hydroxylated α-cristobalite SiO₂(101) (single silanols, 4.9 OH/nm²), reacted Sn(iPr)(NMe2)3 (turned into C9H27N3Sn (with H2 from the slab, on O)), surface coverage 0.61 nm⁻² by r2SCAN on r2SCAN+rVV10 geometries (remark: other products may be lower) => ΔE_vac (adsorbate-covered minus adsorbate-free surface) -1.31 eV
hydroxylated α-Al2O3(0001), with 15.3 bridging OH per nm², adsorbed product of the step O-H* + Si2Cl6 → O-Si(SiCl3)Cl2* + HCl (SiCl3 = trichlorosilyl), coverage 0.73 per nm² by r2SCAN on r2SCAN+rVV10 geometries (remark: the product may have lower forms) => ΔE_vac (adsorbate-covered minus adsorbate-free surface) 1.95 eV
amorphous HfO₂ with 6.7 OH groups/nm², intact adsorbed MeOH, surface coverage 0.84 nm⁻² by r2SCAN on r2SCAN+rVV10 geometries (remark: one small patch, and a learned potential made the glass) => ΔE_vac (adsorbate-covered minus adsorbate-free surface) -0.29 eV
(2×1)-reconstructed Si(100) surface with each dimer atom capped by one Cl, reacted C2H4 (inserted into a surface Si-Si bond), surface coverage 0.85 nm⁻² by r2SCAN on r2SCAN+rVV10 geometries (remark: other products may be lower) => ΔE_vac (adsorbate-covered minus adsorbate-free surface) -0.33 eV
hydroxylated MgO(111), with 13.1 bridging OH per nm², reacted atomic O (turned into HO2 (with OH from the slab, on Mg)), coverage 1.09 per nm² by r2SCAN on r2SCAN+rVV10 geometries (remark: other products may be lower) => ΔE_vac (adsorbate-covered minus adsorbate-free surface) 0.67 eV
surface-hydroxylated m-ZrO₂(-111) (4.5 OH_br/nm²), adsorbed product of the step O-H* + ZrCp(NMe2)3 → O-Zr(C5H5)(NMe2)2* + HNMe2, surface coverage 0.75 nm⁻² by r2SCAN on r2SCAN+rVV10 geometries (remark: the product may have lower forms) => ΔE_vac (adsorbate-covered minus adsorbate-free surface) -0.19 eV
bare AlN(10-10), reacted SiMe2(NMe2)2 (split into C4H12NSi (on Al and N) and C2H6N (on Al)), coverage 1.08 per nm² by r2SCAN on r2SCAN+rVV10 geometries (remark: other products may be lower) => ΔE_vac (adsorbate-covered minus adsorbate-free surface) -0.80 eV
amorphous InGaZnO₄ with 6.9 OH groups/nm², intact adsorbed SiCl4, surface coverage 0.86 nm⁻² by r2SCAN on r2SCAN+rVV10 geometries (remark: one small patch, and a learned potential made the glass; the surface is metastable, as it has a lower form; at best metastable, as a reacted form is lower) => ΔE_vac (adsorbate-covered minus adsorbate-free surface) 0.75 eV
β-Si₃N₄ (0001) with surface densities of 6.0 nm⁻² for NH₂ and 6.0 nm⁻² for NH, adsorbed product of the step N-Hf(C5H5)(NMe2)2* + NH3 → N-Hf(C5H5)(NH2)(NMe2)* + HNMe2 (earlier: HfCp(NMe2)3 binds at N-H and loses NMe2 as HNMe2), surface coverage 0.67 nm⁻² by r2SCAN on r2SCAN+rVV10 geometries (remark: the product may have lower forms) => ΔE_vac (adsorbate-covered minus adsorbate-free surface) 0.21 eV